silver gold selenide Ag3AuSe2 (I4_132, #214), Bi-on-Se substitution (BiSe), sublattice concentration 1/8
functional: optB88-vdW
remark: doubtful: it includes the strain energy of another functional's geometry
substitution energy: 0.88 eV

lanthanum silver silicide La2AgSi3 (Fmmm, #69), Lu-on-La substitution (LuLa) (next to 4 Ag and 8 Si), sublattice concentration 1/8
functional: HSE06
substitution energy: 0.81 eV

niobium nickel selenide Nb3NiSe6 (P6_322, #182), Co-on-Ni substitution (CoNi), sublattice concentration 1/4
functional: PBEsol
remark: not the ground state
substitution energy: -0.05 eV

La2ZnPtO6 (C2/m), Li substituting for Zn, 1 in 4
functional: PET-OMat-S (machine-learned potential)
substitution energy: -0.95 eV

vanadium cobalt silicide VCo2Si3 (R3m, #160), Pt-on-Co substitution (Pt(Co)) (next to 7 Si and 1 V), sublattice concentration 1/8
functional: PET-OMat-S (machine-learned potential)
substitution energy: -0.38 eV

Ir2CoNiAl4 (P4/mmm), Ag substituting for Ni, 1 in 4
functional: PBEsol
substitution energy: 1.37 eV

RuAsSe (P21), Ge substituting for As (site 1 of 2), 1 in 12
functional: SevenNet-0+D3(BJ) (machine-learned potential)
substitution energy: 0.29 eV

gold tin antimonide AuSnSb (P2_13, #198), Ge-on-Sb substitution (GeSb), sublattice concentration 1/8
functional: PBEsol
substitution energy: 0.34 eV

NiCu2In (P4/mmm), Sn substituting for In, 1 in 8
functional: MS-B86bl
remark: doubtful: it includes the strain energy of another functional's geometry
substitution energy: -0.24 eV

cobalt silicide Co7Si (Fm-3m, #225), Sb-on-Si substitution (SbSi), sublattice concentration 1/4
functional: HSE06
remark: doubtful: it includes the strain energy of another functional's geometry
substitution energy: 1.02 eV

ilmenite ZnSnO3, Na-on-Zn substitution (NaZn), sublattice concentration 1/8
functional: r2SCAN
substitution energy: 1.69 eV

ruthenium palladium phosphide RuPdP (F-43m, #216), Au-on-Pd substitution (AuPd), sublattice concentration 1/8
functional: WC
remark: doubtful: it includes the strain energy of another functional's geometry
substitution energy: 1.45 eV

β-MoSi2 (P6_222, #180), Pb-on-Si substitution (PbSi), sublattice concentration 1/18
functional: r2SCAN
remark: doubtful
substitution energy: 3.74 eV

titanium nitride Ti4N5 (I4/m, #87), vanadium-on-Ti substitution, sublattice concentration 1/16
functional: r2SCAN
substitution energy: 1.45 eV

magnesium niobium oxide Mg3Nb6O11 (P-3m1, #164), Ca-on-Mg substitution (CaMg) (4-fold site), sublattice concentration 1/6
functional: MS-B86bl
remark: doubtful: it includes the strain energy of another functional's geometry
substitution energy: -0.18 eV

akimotoite (MgSiO3) (R-3, #148), Ga-on-Si substitution (GaSi), sublattice concentration 1/8
functional: WC
remark: doubtful: it includes the strain energy of another functional's geometry
substitution energy: 5.03 eV

cobalt boride Co2B (I4/mcm, #140), Ta-on-Co substitution (TaCo), sublattice concentration 1/16
functional: MACE-MPA-0 (machine-learned potential)
substitution energy: -0.35 eV

V15Rh (Pm-3m), W substituting for V (site 4 of 4), 1 in 30
functional: SOGGA
remark: doubtful: it includes the strain energy of another functional's geometry
substitution energy: -0.03 eV

NaBaTa2O6 (C2/m), C substituting for O (site 2 of 2), 1 in 18
functional: r2SCAN
substitution energy: 5.76 eV

HfTeH2 (R3m, #160), Sb-on-Te substitution (SbTe), sublattice concentration 1/16
functional: HSE06
remark: doubtful
substitution energy: 1.28 eV

La-Rh-Ag compound La8Rh5Ag (I-4, #82), Cu-on-Rh substitution (CuRh) (site 2 of 2), sublattice concentration 1/10
functional: r2SCAN
remark: doubtful
substitution energy: 1.66 eV

Ti2Si3C5 (I-4m2, #119), Ta-on-Ti substitution (TaTi), sublattice concentration 1/10
functional: r2SCAN+D3(BJ)
substitution energy: 0.55 eV

lanthanum tin oxide La5Sn3O (Fmmm, #69), F-on-O substitution (FO), sublattice concentration 1/4
functional: HSE06
remark: doubtful: it includes the strain energy of another functional's geometry
substitution energy: 0.52 eV

CdBr2, Zn substituting for Cd in a sheet, 1 in 12
functional: SG4
substitution energy: 0.20 eV